With DFT (PBEsol), we obtain for IrZnGa [No. 43] an average volume per atom of 13.8 Å3/atom. Calculations on Be3GaAsTe3 [No. 160] with r2SCAN meta-GGA yield an average volume per atom of 22.7 Å3/atom. With r2SCAN meta-GGA, we obtain for Sr7NbSi2N9 [No. 11] an average volume per atom of 16.4 Å3/atom. With r2SCAN+rVV10, we obtain for RbSc2F7 [No. 65] an average volume per atom of 14.1 Å3/atom. With DFT-LDA, we obtain for Th7Ru3 [P63mc] an average volume per atom of 25.3 Å3/atom. With r2SCAN meta-GGA, we obtain for HgZn2WN4 [Pmn21] an average volume per atom of 13.3 Å3/atom. Calculations on MgFeTi4O10 [No. 38] with r2SCAN+U yield an average volume per atom of 11.5 Å3/atom. With r2SCAN+rVV10, we obtain for Pb2(C2O4)F2 [C2/m] an average volume per atom of 14.5 Å3/atom. Calculations on RbBiTi2O6 [No. 107] with r2SCAN+rVV10 yield an average volume per atom of 13.3 Å3/atom. With r2SCAN+rVV10, we obtain for SrCaAt4 [P2/m] an average volume per atom of 46.6 Å3/atom. Calculations on double perovskite Cs2CuInBr6 with r2SCAN+rVV10 yield an average volume per atom of 30.6 Å3/atom. With r2SCAN+rVV10, we obtain for PdSBr2 [No. 2] an average volume per atom of 24.9 Å3/atom. Calculations on FeV3S6 [No. 182] with r2SCAN meta-GGA yield an average volume per atom of 16.3 Å3/atom. Calculations on manganese orthostannate [No. 227] with r2SCAN+U yield an average volume per atom of 12.4 Å3/atom. With r2SCAN meta-GGA, we obtain for ordered Hf1.5Ti0.5Ni [No. 227] an average volume per atom of 17.0 Å3/atom. Calculations on WMnB2 [No. 26] with DFT (PBE) yield an average volume per atom of 9.5 Å3/atom. Calculations on AgCoF4 [No. 63] with r2SCAN+U yield an average volume per atom of 15.1 Å3/atom. Calculations on BaSrZrO4 [No. 39] with r2SCAN meta-GGA yield an average volume per atom of 16.2 Å3/atom. Calculations on Y2MnCoC2 [No. 136] with r2SCAN meta-GGA yield an average volume per atom of 15.9 Å3/atom. Calculations on Y2CrTe4 [Fd-3m] with DFT (PBE) yield an average volume per atom of 34.2 Å3/atom. Calculations on YbLu2Te4 [No. 10] with r2SCAN+rVV10 yield an average volume per atom of 32.1 Å3/atom. Calculations on Cu3Mg5O8 [No. 49] with r2SCAN meta-GGA yield an average volume per atom of 9.4 Å3/atom. Calculations on Mg3W2Cl12 [No. 162] with r2SCAN+rVV10 yield an average volume per atom of 22.5 Å3/atom. With r2SCAN meta-GGA, we obtain for Mn2BiAs [No. 187] an average volume per atom of 21.1 Å3/atom.